formula, space group, theory, result
Ti3GeN2, P63/mmc, DFT (r2SCAN), bulk elastic modulus 210 GPa
Eu2(CN2)F2, P-3m1, DFT (r2SCAN), energy offset ΔE to the next same-spin valence band 0.00 eV
Mg4In, I4/m, DFT (r2SCAN), size of the In NMR quadrupolar coupling CQ 46.8 MHz; maximum indium nuclear quadrupole resonance (NQR) frequency 7.80 MHz
Zr2GaSn, P21/m, DFT (r2SCAN), Zr 4d electron count per atom (filled states) 3.1; EF-referenced center of mass of the occupied Zr 4d partial DOS -1.74 eV; Ga 4s electron count per atom (filled states) 1.1; EF-referenced center of mass of the occupied Ga 4s partial DOS -6.70 eV; Ga 4p electron count per atom (filled states) 2.4; EF-referenced center of mass of the occupied Ga 4p partial DOS -2.62 eV
BaIn2Sn9, R-3m, DFT (r2SCAN), average Ba Bader charge 1.31 e; average In Bader charge 0.19 e; average Sn Bader charge -0.19 e
NaAcSe2, R-3m, r2SCAN+rVV10, convex hull distance ΔE_hull 0.0 meV/atom; E_coh 4.59 eV per atom; density ρ 5.65 g/cm³; SOC-corrected formation energy -1.998 eV per atom
WGeAs, C2/m, DFT (r2SCAN), average Bader volume of W 15.5 Å^3; average Bader volume of Ge 17.1 Å^3; average Bader volume of As 18.0 Å^3
V2Ni2Rh, C2/m, DFT (r2SCAN), principal EFG component Vzz at the V site -0.69 ×10²¹ V/m²; V-site field-gradient asymmetry parameter 0.36; size of the V NMR quadrupolar coupling CQ 0.865 MHz; maximum vanadium nuclear quadrupole resonance (NQR) frequency 0.183 MHz; principal EFG component Vzz at the Ni site -1.52 ×10²¹ V/m²; Ni-site field-gradient asymmetry parameter 0.11
Hf3Pd2CuZn3, P-62m, DFT (r2SCAN), Zn 3d electron count per atom (filled states) 9.9; EF-referenced center of mass of the occupied Zn 3d partial DOS -7.27 eV
CaAl2Te4, P4/nbm, GW (G₀W₀@r2SCAN), computed VBM–CBM gap 2.53 eV
Ir2PdZn8, Cmmm, DFT (r2SCAN), volume per atom 14.8 Å^3/atom
Sc12Co5Te, Immm, DFT (r2SCAN), "intraband plasma frequency 1.40 eV; RMS Fermi velocity 1.91 ×10⁵ m/s; λ × ρ0 53.2 ×10⁻¹⁶ Ω m²; ωp,min 1.32 eV; highest plasma frequency ωp in any direction 1.50 eV; ρ × λ (best axis) 43.6 ×10⁻¹⁶ Ω m²"